Calculated properties

* TiPd2 (space group I4/mmm, no. 139): LDA calculated band gap 0.0 eV
* Hf2N2Se (space group C2/m, no. 12): evGW0@PBEsol calculated band gap 1.3 eV
* ScZr2Al6 (space group P6/mmm, no. 191), using the ScZr2Ga6 cell parameters: AM05 calculated band gap 0.0 eV
* Ni3Pb (space group I4/mmm): HSE06 calculated band gap 0.0 eV